First-principles data

Task: estimate the DFT-r2SCAN result for Na4U3TiN8 (No. 5).
Answer: electron mass (along b) 5.9 m_e and electron mass (along a) 14 m_e

Q: What does r2SCAN+rVV10 give for BaMnGeS4 (No. 43)?
A: The electron mass (along b) is 1.4 m_e, the electron mass (along c) is 1.8 m_e and the electron mass (along a) is 2.4 m_e.

Q: What does r2SCAN+rVV10 give for C18H38N4O8 (P-1)?
A: The electron mass (at 9° from b) is 2.8 m_e and the electron mass (at 11° from the normal to the bc plane) is 6.3 m_e.

Task: estimate the r2SCAN+rVV10 result for C20H8CoN6S8 (No. 2).
Answer: electron mass (at 10° from b) 6.4 m_e, electron mass (at 14° from [10−1]) 14 m_e and electron mass (at 25° from [1−11]) 41 m_e